Calculated properties

When the band of the umbrella of GeH3 bonded to Si (one mode per cell) at the reacting site after the step GeH4(g) → GeH3* + H* (at the two atoms of one dimer (bare Si and bare Sn)) on silicon (001) (clean, 2x1 reconstruction) (2.4 nm² cell) is calculated with PBEsol (remark: not checked against measurements; the product may have lower forms; rough, from few k-points), the infrared intensity (per cell, summed over both in-plane directions) is 260 km/mol.
When Cr_i in zinc-blende Si0.5Ge0.5 (an ordered alloy, charge +1, spin 5/2, about Td symmetry, nucleus: Ge with 4 Si at 2.39 to 2.40 Å, 4.9 Å from the atom with the most spin, mean of 4 alike) is calculated with r2SCAN on HSE06 geometries (remark: the isotropic part lacks core polarization), the isotropic ⁷³Ge hyperfine coupling a is -2.25 MHz and the axial ⁷³Ge hyperfine coupling b (A∥ = a + 2b) is -0.10 MHz.
When an O atom (bonded to 2 Si and Co of the surface) of reacted RuO4 (split into O3Ru (on Co and Si) and O (on Co and Si)) on clean Si-Co-Si trilayer-terminated CoSi2(111) (coverage 0.91 per nm²) is calculated with r2SCAN ΔSCF on r2SCAN+rVV10 geometries (remark: not checked against measurements; other products may be lower), the core-level O 1s binding-energy shift (relative to O bonded to Ru in gaseous RuO4, after adding the adsorbate-free surface's work function) is -3.38 eV, the initial-state part of the O 1s shift (relative to O bonded to Ru in gaseous RuO4, after adding the adsorbate-free surface's work function) is -1.21 eV and the final-state (screening) part of the O 1s shift (relative to O bonded to Ru in gaseous RuO4, after adding the adsorbate-free surface's work function) is -2.17 eV.
When the gas-phase reaction VOCl3 + CH3CH(CH3)OH → VO(CH3CH(CH3)O)Cl2 + HCl is calculated with transition-state theory with Eckart tunneling on PW6B95-D3(BJ)//ωB97X-D3(BJ) (remark: the same calculation in ωB97M-V missed its lab check on rates), the log10 of the rate constant in cm³ molecule⁻¹ s⁻¹ (100 °C, high-pressure limit) is -19.7, the log10 of the rate constant in cm³ molecule⁻¹ s⁻¹ (200 °C, high-pressure limit) is -18.8, the log10 of the rate constant in cm³ molecule⁻¹ s⁻¹ (300 °C, high-pressure limit) is -18.2 and the log10 of the rate constant in cm³ molecule⁻¹ s⁻¹ (400 °C, high-pressure limit) is -17.7.
We ran r2SCAN+rVV10 on the etch step (*O)SiF3 + HF(g) + HF(g) → *OH + HF(g) + SiF4(g) (HF breaking the last Si-O back bond, with a second HF as the proton's relay; once the site has reacted with 2 HF; the site also has a dative bond to *NH2) on amorphous Si2N2O with surface concentrations [NH2] = 1.7 nm⁻², [OH] = 3.4 nm⁻² and [NH] = 3.4 nm⁻² (at the Si that starts bonded to F at 1.64, F at 1.64, F at 1.67, N at 1.75 and O at 1.77 Å, whose 1.77 Å bond breaks, 1.18 nm² cell) (remark: not checked against measurements; one patch of a glass that a learned potential made; one site of one small amorphous model; the reference surface relaxed to a lower form; the surface is metastable, as it has a lower form) and found that its reaction energy (from the separated reactants to the separated products, at the best site found) is -0.41 eV.
We ran LAK with a full core hole on r2SCAN geometries on an O atom (neighbours Ga at 1.83 Å (which has 4 O), Zn at 1.94 Å (4 O), In at 2.11 Å (5 O); 3.02 Å from the defect) at an O vacancy (charge +2; the missing O was bonded to 1 In, 2 Ga and 1 Zn; nearest metals Ga at 2.1 Å, Ga at 2.3 Å, In at 2.7 Å, Ga at 3.0 Å and Zn at 3.0 Å) in amorphous In-Ga-Zn oxide (In:Ga:Zn = 2:1:1) (remark: such values missed their lab check; a learned potential made the glass; includes a lasting rearrangement of the glass) and found that its shift of the onset of the O K-edge absorption (relative to the same atom without the defect) is -0.09 eV and its shift of the centroid of the O K-edge absorption (relative to the same atom without the defect) is -0.01 eV.
When BH2 on Mo(321) in the presence of preadsorbed acac (1.8 ligands/nm²) (1.67 nm² cell, acac: acetylacetonate) is calculated with RPBE//rev-vdW-DF2 (remark: the same calculation in rev-vdW-DF2 missed its lab check on clean surfaces; the layer has a lower arrangement that the search missed; the clean surface's cell may differ in width), the change in adsorption energy from the clean surface (positive if weaker) is -0.02 eV.
When initially clean GaAs(110) with 2.2 adsorbed HCl molecules per nm² (1.35 nm² cell) is calculated with rev-vdW-DF2//r2SCAN+rVV10 (remark: r2SCAN+rVV10 missed its lab check on level shifts), the shift of the vacuum level from the unmodified surface (against the potential deep in the slab) is 0.65 eV.
When a Ga atom (bonded to 4 O; 3.05 Å from the defect) at interstitial H (charge -1; as H on metal; nearest metals In at 1.8 Å, In at 1.9 Å, Ga at 2.6 Å, Ga at 3.0 Å and Ga at 3.1 Å) in non-crystalline In-Ga oxide of metal composition In:Ga = 1:2 is calculated with HSE06 on r2SCAN geometries (remark: such values missed their lab check; a learned potential made the glass; usually not the lowest form at this charge; includes a lasting rearrangement of the glass; the sign means little, as η is near 1), the quadrupole coupling C_Q of ⁷¹Ga is 12.0 MHz.
When gaseous SF5 (name: sulfur pentafluoride) is calculated with binary-encounter-Bethe (BEB) theory on G0W0 levels//ωB97X-D3(BJ) (remark: not checked against measurements), the total electron-impact ionization cross section at 100 eV is 8.33 Å², the total electron-impact ionization cross section at 200 eV is 7.80 Å², the total electron-impact ionization cross section at 500 eV is 5.23 Å² and the total electron-impact ionization cross section at 1000 eV is 3.35 Å².
When the (C_O–F_O) defect complex in o-hafnium oxide (space group Pca2_1, #29) (charge +2, spin 1/2, on the O site with 3 Hf at a mean 2.10 Å and the O site with 3 Hf at a mean 2.10 Å, about C1 symmetry, nucleus: F with 3 Hf at 2.15 to 2.43 Å, part of the defect, 2.76 Å from the atom with the most spin) is calculated with HSE06 (remark: the electron may be partly the host's own), the net spin on the atom (in its Voronoi cell) is 0.018 electrons, the net s spin on the atom (in its PAW sphere) is 0.001 electrons and the net p spin on the atom (in its PAW sphere) is 0.007 electrons.
When Pd_Ga in ordered Ga0.75Al0.25P (space group P-43m, #215) (an ordered alloy, with the pure elements as reservoirs) is calculated with r2SCAN with HSE06 band edges (remark: not checked against measurements), the formation energy with Fermi level in mid gap is 2.22 eV and the most stable charge with Fermi level in mid gap is -1 e.
We ran LDA on r2SCAN+rVV10 geometries on the CoSi2(001)/Pca2_1-Hf0.5Zr0.5O2(001)/CoSi2(001) junction in short circuit with Si termination of both electrodes (8 cation planes thick, ordered alloy, fluorite-type CoSi2 strained to fit the film, abrupt single-domain model, polarization counted from cubic fluorite, with 1 O added for each outermost cation at its top interface, at the bottom electrode) (remark: the same calculation in r2SCAN+rVV10 missed its lab check; the electrode is strained by up to 5.1%; an electrode reconstructed; includes any change in the interface's bonding) and found that its change in the electron barrier on polarization switching (pointing away from the electrode minus toward it) is -0.04 eV.
We ran r²SCAN on wurtzite-type AlN with strontium substituted on 4.17% and zirconium on 4.17% of the cation sites (stress-free, one quasi-random Al44Sr2Zr2N48 cell, uniform polarization reversal through the layered hexagonal structure) (remark: not checked against measurements) and found that its switching barrier is 248.4 meV per formula unit, its energy of the reversed state relative to the start, with the dopants left in place is 12.5 meV per formula unit and its spontaneous polarization (half the charge switched along c) is 127.8 μC/cm².
When iron diffusion via vacancies in Ta2N (ditantalum nitride) (space group P-31m, #162) (on Ta's site, paired with a vacancy of Ta) is calculated with r²SCAN (remark: this method missed its lab check), the activation energy of diffusion at a fixed vacancy concentration is 2.97 eV.
We ran r2SCAN-D4//ωB97X-D3(BJ) on gas-phase ligand exchange between IrH3F3 and AlH3 to form IrH4F2 and AlH2F (remark: not checked against measurements; the saddle lies below the separated products; a species has a lower, rearranged form; strong spin-orbit coupling is left out; a species is a high-lying quartet, not what would really form) and found that its activation enthalpy at 298 K (from separated reactants, quartet path) is -247.4 kJ/mol.